crystal	case	theory	remark	0/-1 CTL referenced to the 4H-SiC VBM [eV]
interstitial H near the interface of SiO2 on the polar faces of 4H-SiC	1.5 Å into the amorphous SiO2 from interface 2, the C face, (000-1), of 4H-SiC against SiO2, bonded to 2 O at charge +1, bonded to 1 O at charge -1	DFT (r2SCAN)	one site in one model; a metastable level in HSE06; includes a wider rearrangement of the stack; the H stays a proton, with its electrons on the stack's own atoms; not converged with the cell's size; its depth differs with its charge; the same calculation in HSE06 missed its lab check	0.92